Computed values

4H-CSi [#186], C_Si–C_Si complex, 4H polytype, charge +1, spin 1/2, on the quasi-cubic site of Si and the quasi-cubic site of Si, about C1 symmetry, nucleus: C with 4 C at 1.56 to 1.67 Å, part of the defect, 1.56 Å from the atom with the most spin by PBEsol on HSE06 geometries → ¹³C isotropic hyperfine parameter a_iso -17.7 MHz, axial component b of the carbon-13 hyperfine tensor (A∥ = a + 2b) 0.87 MHz, Voronoi spin population of the atom 0.001 electrons
C [#227], substitutional vanadium, charge -1, spin 1, about Td symmetry, nucleus: C with 4 C at 1.52 to 1.54 Å, 5.06 Å from the atom with the most spin, mean of 12 alike by PBEsol on HSE06 geometries → ¹³C isotropic hyperfine parameter a_iso 1.32 MHz, axial component b of the carbon-13 hyperfine tensor (A∥ = a + 2b) 0.10 MHz, Voronoi spin population of the atom 0.001 electrons